Computed values

Task: estimate the HSE06 result for the Zn–Zn complex (Zn(Si)–Zn(Si)) in c-silicon (charge +1, spin 1/2, about C2h symmetry, nucleus: Si with 4 Si at 2.35 to 2.36 Å, 5.9 Å from the atom with the most spin, mean of 4 alike) (remark: probably depends on the cell's size; sensitive to the k-mesh; rough, as it's sensitive to the k-mesh; the isotropic part lacks core polarization).
Answer: ²⁹Si A-tensor principal component of least magnitude 0.08 MHz, ²⁹Si hyperfine parameter A_2 (principal values ordered by magnitude) 0.28 MHz and ²⁹Si principal hyperfine coupling constant of largest magnitude -3.64 MHz

Q: What does HSE06 give for a C-on-Si substitution (C(Si)) in alpha-quartz silica (space group P3221, #154) (charge -1, spin 1/2, about C1 symmetry, nucleus: Si with 4 O at 1.61 to 1.63 Å, 2.63 Å from the atom with the most spin) (remark: this charge is never the stable one; the isotropic part lacks core polarization)?
A: The ²⁹Si A-tensor principal component of least magnitude is -14.6 MHz, the ²⁹Si hyperfine parameter A_2 (principal values ordered by magnitude) is -14.8 MHz and the ²⁹Si principal hyperfine coupling constant of largest magnitude is -20.7 MHz.

Task: estimate the HSE06 result for the P–vacancy complex (P(Si)–V(N)) in beta-silicon nitride (charge -1, spin 1/2, on the N site with 3 Si at a mean 1.74 Å, about C1 symmetry, nucleus: Si with 4 N at 1.71 to 1.74 Å, 3.03 Å from the atom with the most spin) (remark: this charge is never the stable one; the isotropic part lacks core polarization).
Answer: ²⁹Si A-tensor principal component of least magnitude -27.5 MHz, ²⁹Si hyperfine parameter A_2 (principal values ordered by magnitude) -27.6 MHz and ²⁹Si principal hyperfine coupling constant of largest magnitude -33.2 MHz

Q: What does HSE06 give for the B–vacancy complex (B(Si)–V(Si)) in zinc-blende Si0.5Ge0.5 (an ordered alloy, charge -1, spin 1, about Cs symmetry, nucleus: Si with 4 Ge at 2.40 to 2.42 Å, 4.44 Å from the atom with the most spin, mean of 2 alike) (remark: the isotropic part lacks core polarization)?
A: The ²⁹Si A-tensor principal component of least magnitude is -9.69 MHz, the ²⁹Si hyperfine parameter A_2 (principal values ordered by magnitude) is -10.7 MHz and the ²⁹Si principal hyperfine coupling constant of largest magnitude is -19.3 MHz.